Simulation summary

the gas-phase reaction Si(CH3)3(NHSi(CH3)3) + Si(OH)(OSiH3)3 → Si(CH3)3(OSi(OSiH3)3) + Si(CH3)3(NH2), second reactant: a molecular model of a lone silanol; surface modeled: silica | PBE0-D3(BJ)//ωB97X-D3(BJ) (remark: not checked against measurements) | singlet TS enthalpy relative to isolated reactants (T = 298 K): 46.4 kJ mol⁻¹
gas-phase reaction ZrCp2Me2 + H2O → ZrCp2Me(OH) + CH4 | CCSD(T)//PBE0-D3(BJ) (remark: not checked against measurements; the barrier from the reactants' complex may be much higher) | apparent enthalpy barrier of the single step at 298 K, relative to infinitely separated reactants: 23.2 kJ mol⁻¹
the gas-phase reaction GeH4 + H2S → GeH3(SH) + H2 | ωB97M(2)//PBE0-D3(BJ) (remark: not checked against measurements; the barrier from the reactants' complex may be much higher) | apparent enthalpy barrier of the single step at 298 K, relative to infinitely separated reactants: 235.6 kJ mol⁻¹
gas-phase oxidative addition Ru(CH3)Cp(CO) + NH3 → RuH(CH3)(NH2)Cp(CO) | PW6B95-D3(BJ)//ωB97X-D3(BJ) (remark: the same calculation in ωB97M-V missed its lab check on activation energies) | singlet TS enthalpy relative to isolated reactants (T = 298 K): 48.3 kJ mol⁻¹
gas-phase reaction SiMe2(OMe)2 + HF → SiMeF(OMe)2 + CH4 | CCSD(T)//PBE0-D3(BJ) (remark: not checked against measurements; the barrier from the reactants' complex may be much higher) | apparent enthalpy barrier of the single step at 298 K, relative to infinitely separated reactants: 139.8 kJ mol⁻¹
gas-phase reaction WCl5 + H2O → WCl4(OH) + HCl | ωB97M(2)//PBE0-D3(BJ) (remark: not checked against measurements; spin-orbit coupling is treated only roughly; the barrier from the reactants' complex may be much higher) | apparent enthalpy barrier of the single step at 298 K, relative to infinitely separated reactants: 8.8 kJ mol⁻¹
the gas-phase reaction Al(NEtMe)3 → Al(NHMe)(NEtMe)2 + C2H4 | CCSD(T)//PBE0-D3(BJ) (remark: not checked against measurements) | single-step enthalpy barrier at 298 K: 282.8 kJ mol⁻¹
gas-phase reaction GeCl3(NHEt) → GeHCl3 + HN=CHMe | ωB97M-V//PBE0-D3(BJ) (remark: not checked against measurements) | single-step enthalpy barrier at 298 K: 282.8 kJ mol⁻¹ | one-step activation free energy at 298 K and 1 bar: 285 kJ mol⁻¹ | one-step activation free energy at 500 K and 1 bar: 285 kJ mol⁻¹ | one-step activation free energy at 700 K and 1 bar: 286 kJ mol⁻¹
gas-phase reaction Si(nPr)Cl3 + NH3 → SiCl3(NH2) + C3H8 | ωB97M(2)//PBE0-D3(BJ) (remark: not checked against measurements; the barrier from the reactants' complex may be much higher) | apparent enthalpy barrier of the single step at 298 K, relative to infinitely separated reactants: 214.3 kJ mol⁻¹
gas-phase reaction Ti(iPr)4 → TiH(iPr)3 + propene | r²SCAN-D4//PBE0-D3(BJ) (remark: not checked against measurements; the saddle lies below the separated products) | single-step enthalpy barrier at 298 K: 119.3 kJ mol⁻¹
the gas-phase addition CrO2Cl2 + H2 → Cr(OH)2Cl2 | PBE0-D3(BJ)//ωB97X-D3(BJ) (remark: not checked against measurements) | singlet TS enthalpy relative to isolated reactants (T = 298 K): 109.3 kJ mol⁻¹
the gas-phase reaction La(Me-amd)3 + H2O → La(OH)(Me-amd)2 + HMe-amd, Me-amd: N,N'-dimethylacetamidinato | ωB97M(2)//PBE0-D3(BJ) (remark: not checked against measurements; the saddle lies below the separated products; the reactants first form a complex; the barrier from the reactants' complex may be much higher) | apparent enthalpy barrier of the single step at 298 K, relative to infinitely separated reactants: -65.2 kJ mol⁻¹
gas-phase reaction AlHCl2 → AlCl + HCl | rev-vdW-DF2//PBE0-D3(BJ) (remark: the same calculation in ωB97M-V missed its lab check on main-group barriers) | single-step activation enthalpy at 298 K: 243.8 kJ mol⁻¹
gas-phase reaction Al(dmap)I2 → Al(CH3N(CH2)CH2CH(CH3)O)I + HI, dmap: 1-dimethylamino-2-propoxide | RPBE//PBE0-D3(BJ) (remark: the same calculation in ωB97M-V missed its lab check on main-group barriers; a bond opens before this saddle, over an unknown barrier) | single-step activation enthalpy at 298 K: 231.1 kJ mol⁻¹
the gas-phase reaction Mg(OEt)2 + NH3 → Mg(NH2)(OEt) + EtOH | r²SCAN-D4//PBE0-D3(BJ) (remark: not checked against measurements; the saddle lies below the separated products; the reactants first form a complex; the barrier from the reactants' complex may be much higher) | apparent enthalpy barrier of the single step at 298 K, relative to infinitely separated reactants: -44.3 kJ mol⁻¹
gas-phase reaction Ti(NEt2)(OMe)3 → Ti(NHEt)(OMe)3 + C2H4 | PBE0-D3(BJ) (remark: not checked against measurements) | single-step enthalpy barrier at 298 K: 269.8 kJ mol⁻¹ | molar entropy of activation for one step at 298 K and 1 bar: -5 J/(mol K)
protonolysis reaction IrF6(g) + HCOOH(g) → Ir(HCOO)F5(g) + HF(g) | PW6B95-D3(BJ)//ωB97X-D3(BJ) (remark: the same calculation in ωB97M-V missed its lab check on activation energies; strong spin-orbit coupling is left out) | ΔH‡(298 K) from separated reactants on the quartet surface: 129.0 kJ mol⁻¹
gas-phase ligand-exchange reaction TiF4 + SiH2Cl2 → TiClF3 + SiH2ClF | PW6B95-D3(BJ)//ωB97X-D3(BJ) (remark: not checked against measurements) | singlet TS enthalpy relative to isolated reactants (T = 298 K): 56.8 kJ mol⁻¹
gas-phase reaction GeH4 + NH3 → GeH3(NH2) + H2 | ωB97M(2)//PBE0-D3(BJ) (remark: not checked against measurements; the barrier from the reactants' complex may be much higher) | apparent enthalpy barrier of the single step at 298 K, relative to infinitely separated reactants: 218.3 kJ mol⁻¹
gas-phase reaction H2O + SiCl(OSiH3)3 → HCl + Si(OH)(OSiH3)3, second reactant: a molecular model of a chloride; surface modeled: silica | PW6B95-D3(BJ)//ωB97X-D3(BJ) (remark: not checked against measurements) | singlet TS enthalpy relative to isolated reactants (T = 298 K): 62.9 kJ mol⁻¹
gas-phase reaction HfCpCl3 + SiH(NH2)3 → HfHCpCl2 + SiCl(NH2)3, second reactant: a molecular model of a hydride on nitride; surface modeled: silicon nitride | ωB97M-V//ωB97X-D3(BJ) (remark: not checked against measurements; the saddle lies below the separated products; another of the model's groups binds in the highest saddle, which may lie too low) | singlet TS enthalpy relative to isolated reactants (T = 298 K): 6.9 kJ mol⁻¹
gas-phase reaction Ge(NMe2)4 + HF → GeF(NMe2)3 + HNMe2 | CCSD(T)//PBE0-D3(BJ) (remark: not checked against measurements; the reactants first form a complex; the barrier from the reactants' complex may be much higher) | apparent enthalpy barrier of the single step at 298 K, relative to infinitely separated reactants: 6.6 kJ mol⁻¹
abstraction reaction MoCl4 + SiH3 → MoCl3 + SiH3Cl in the gas phase | PBE0-D3(BJ)//ωB97X-D3(BJ) (remark: the same calculation in ωB97M-V missed its lab check on activation energies) | ΔH‡(298 K) from separated reactants on the quartet surface: -46.1 kJ mol⁻¹
the gas-phase reaction InH2(tBu) → InH + isobutane | ωB97M(2)//ωB97M-V (remark: not checked against measurements) | single-step enthalpy barrier at 298 K: 210.0 kJ mol⁻¹
the gas-phase reaction Zn(C2H5)(hfac) → ZnH(hfac) + C2H4, hfac: hexafluoroacetylacetonate | ωB97M-V//PBE0-D3(BJ) (remark: this method missed its lab check on main-group barriers) | single-step activation enthalpy at 298 K: 196.0 kJ mol⁻¹
gas-phase reaction Mo(NMe2)4 + H2O → Mo(NMe2)3(OH) + HNMe2 | ωB97M-V//PBE0-D3(BJ) (remark: not checked against measurements; the barrier from the reactants' complex may be much higher) | apparent enthalpy barrier of the single step at 298 K, relative to infinitely separated reactants: 7.0 kJ mol⁻¹ | one-step free-energy barrier at T = 298 K and p = 1 bar, measured from the isolated reactants: 54 kJ mol⁻¹ | one-step free-energy barrier at T = 500 K and p = 1 bar, measured from the isolated reactants: 85 kJ mol⁻¹ | one-step free-energy barrier at T = 700 K and p = 1 bar, measured from the isolated reactants: 114 kJ mol⁻¹
gas-phase reaction Pd(dmap)2 + H2O → Pd(OH)(dmap) + Hdmap, dmap: 1-dimethylamino-2-propoxo | PBE0-D3(BJ) (remark: not checked against measurements; the saddle lies below the separated products; the barrier from the reactants' complex may be much higher) | apparent enthalpy barrier of the single step at 298 K, relative to infinitely separated reactants: 53.6 kJ mol⁻¹ | ΔS^‡ of the elementary step at 298 K and 1 bar, vs. separated reactants: -152 J/(mol K)
gas-phase reaction SiMe3(OEt) + HF → SiMe2F(OEt) + CH4 | CCSD(T)//PBE0-D3(BJ) (remark: not checked against measurements; the barrier from the reactants' complex may be much higher) | apparent enthalpy barrier of the single step at 298 K, relative to infinitely separated reactants: 138.4 kJ mol⁻¹
gas-phase reaction Sn(OEt)4 + H2O → Sn(OH)(OEt)3 + EtOH | ωB97M-V//PBE0-D3(BJ) (remark: not checked against measurements; the saddle lies below the separated products; the reactants first form a complex; the barrier from the reactants' complex may be much higher) | apparent enthalpy barrier of the single step at 298 K, relative to infinitely separated reactants: -13.4 kJ mol⁻¹ | one-step free-energy barrier at T = 298 K and p = 1 bar, measured from the isolated reactants: 36 kJ mol⁻¹ | one-step free-energy barrier at T = 500 K and p = 1 bar, measured from the isolated reactants: 68 kJ mol⁻¹ | one-step free-energy barrier at T = 700 K and p = 1 bar, measured from the isolated reactants: 100 kJ mol⁻¹
the gas-phase reaction SeH(OEt) → Se + EtOH | ωB97M(2)//PBE0-D3(BJ) (remark: not checked against measurements; the products need a change of spin) | single-step enthalpy barrier at 298 K: 166.2 kJ mol⁻¹
gas-phase addition Mo((CH3)3CN)2(N(CH3)2)2 + NH3 → Mo((CH3)3CNH)((CH3)3CN)(N(CH3)2)2(NH2) | PW6B95-D3(BJ)//ωB97X-D3(BJ) (remark: not checked against measurements) | singlet TS enthalpy relative to isolated reactants (T = 298 K): 100.5 kJ mol⁻¹
gas-phase reaction BH2N(C(CH3)(NCH(CH3)2))(CH(CH3)2) → CH3CH(CH3)NC(CH3)NC(CH3)CH3 + BH3 | ωB97M(2)//PBE0-D3(BJ) (remark: the same calculation in ωB97M-V missed its lab check on main-group barriers; the saddle lies below the separated products) | single-step activation enthalpy at 298 K: 124.6 kJ mol⁻¹